## La3K3S3TeSe2 [Cm]
PBEsol results
mean electronic dielectric constant ε∞: 5.381
static refractive index n(0) averaged over directions: 2.320

## HgCu2GeS2Te2 [C2], (010) plane strained biaxially by +2%
r²SCAN results
E_strain: 3.923 meV/atom
avg. in-plane stress (+ = tension): 1.297 GPa